Task: estimate the rev-vdW-DF2 result for WSe₂, 6 layers, stacked AbA BcB AbA CaC AbA BcB (sites labeled bottom to top, uppercase for anions and lowercase for cations) (remark: not checked against measurements; sensitive to the choice of valence shells).
Answer: interlayer binding energy per interface 22.49 meV/Å^2

Q: What does rev-vdW-DF2 give for a H-phase WTe₂ monolayer supported on a polar α-In₂Se₃-like Ga₂S₃ monolayer (1×1 on 1×1 cells, the polar layer strained to fit, the polar layer's dipole away from H-WTe2, which lies on its sixfold side) (remark: not checked against measurements; rough, as the gap is nearly or fully closed; sensitive to the choice of valence shells)?
A: The interlayer binding energy Eb is 21.63 meV/Å^2 and the interlayer separation measured between the facing planes of atoms is 3.200 Å.

Q: What does rev-vdW-DF2 give for a 6-layer stack of BN in Ab Bc Ab Ca Bc Ca stacking (sites labeled bottom to top, uppercase for anions and lowercase for cations) (remark: not checked against measurements; this method probably binds layers somewhat too strongly)?
A: The interlayer binding energy per interface is 21.42 meV/Å^2.

Task: estimate the optB86b-vdW result for a bilayer of H-MoSeTe (Se-Mo-Te from the bottom) sliding from AbA BcB to AbA CaC stacking (sites labeled bottom to top, uppercase for anions and lowercase for cations) (remark: not checked against measurements; sensitive to the choice of valence shells).
Answer: interlayer binding energy (in AbA BcB stacking) 25.75 meV/Å², energy barrier to interlayer sliding away from AbA BcB stacking order 23.68 meV per unit cell, sliding barrier per area (out of AbA BcB stacking) 2.358 meV/Å², sliding energy barrier from AbA CaC stacking 14.83 meV per unit cell and peak interlayer shear stress (out of AbA BcB stacking) 578 MPa

Task: estimate the optB86b-vdW result for 5-layer MoS₂ in AbA BcB CaC BcB CbC stacking (sites labeled bottom to top, uppercase for anions and lowercase for cations) (remark: not checked against measurements; this method probably binds layers somewhat too strongly).
Answer: interlayer binding energy per interface 25.26 meV/Å^2

Q: What does rev-vdW-DF2 give for a PtSSe/ZrS₂ van der Waals bilayer sliding from AbC AbC to AbC BcA stacking, upper PtSSe layer with S facing ZrS₂, Se facing vacuum and Pt in between (atomic planes listed from the bottom, A/B/C for anions, layers strained to share one in-plane unit cell) (remark: not checked against measurements; sensitive to the choice of valence shells)?
A: The interlayer binding energy per unit area in AbC AbC stacking is 21.07 meV/Å^2, the sliding barrier relative to AbC AbC stacking is 41.36 meV per unit cell, the sliding barrier per area out of AbC AbC stacking is 3.599 meV/Å^2, the energy barrier for sliding out of AbC BcA stacking is 5.26 meV per unit cell and the max. interlayer shear stress τ_max leaving AbC AbC stacking order is 719 MPa.

Task: estimate the r2SCAN+rVV10 result for a 4-layer stack of MoSi2N4 in AbBcBbA CaAbAaC AbBcBbA BcCaCcB stacking (sites labeled bottom to top, uppercase for anions and lowercase for cations) (remark: not checked against measurements).
Answer: interlayer binding energy per interface 26.80 meV/Å^2, potential step ΔV (upper minus lower vacuum) 132.1 mV and out-of-plane 2D polarisation (positive upwards) 1.17 pC/m

Task: estimate the rev-vdW-DF2 result for a stack of α-In2Se3 (fourfold side down), α-In2Se3 (fourfold side down) and α-In2Se3 (fourfold side up) (bottom to top) in AbBcA BaAcB AcBbA stacking (sites labeled bottom to top, uppercase for anions and lowercase for cations) (remark: not checked against measurements; rough, as the gap is nearly or fully closed; sensitive to the choice of valence shells).
Answer: interlayer binding energy per interface 17.50 meV/Å^2

Task: estimate the optB86b-vdW result for a ZrSSe/PtSe₂ van der Waals bilayer sliding from AbC AbC to AbC BcA stacking, upper ZrSSe layer with Se facing PtSe₂, S facing vacuum and Zr in between (atomic planes listed from the bottom, A/B/C for anions, layers strained to share one in-plane unit cell) (remark: not checked against measurements; sensitive to the choice of valence shells).
Answer: interlayer binding energy per unit area in AbC AbC stacking 24.00 meV/Å^2, sliding barrier relative to AbC AbC stacking 40.19 meV per unit cell, sliding barrier per area out of AbC AbC stacking 3.373 meV/Å^2, energy barrier for sliding out of AbC BcA stacking 5.98 meV per unit cell and max. interlayer shear stress τ_max leaving AbC AbC stacking order 684 MPa

Task: estimate the optB86b-vdW result for 4-layer GaS in the AbbA-BaaB-AbbA-BaaB stacking order (sites labeled bottom to top, uppercase for anions and lowercase for cations) (remark: not checked against measurements; this method probably binds layers somewhat too strongly).
Answer: interlayer binding energy per interface 19.16 meV/Å^2

Task: estimate the optB86b-vdW result for a stack of MoS2, WS2 and MoS2 (bottom to top) in AbA CaC AbA stacking (sites lettered from the bottom, anions in capitals, strained to a common lattice) (remark: not checked against measurements; this method probably binds layers somewhat too strongly).
Answer: interlayer binding energy per interface 25.06 meV/Å^2

Task: estimate the r2SCAN+rVV10 result for the HfSe₂/Al₂Se₃ heterobilayer with polar α-In₂Se₃-type Al₂Se₃ (1x1 on 1x1, misfit strain in the polar layer, its P away from HfSe₂, 6-coordinate side at the interface) (remark: not checked against measurements).
Answer: interlayer binding energy Eb 16.72 meV/Å^2, interlayer separation measured between the facing planes of atoms 3.210 Å, electrostatic potential step ΔV (upper minus lower vacuum) -1.985 V and interlayer electron transfer (polar layer → HfSe₂) 0.78 ×10¹² cm⁻²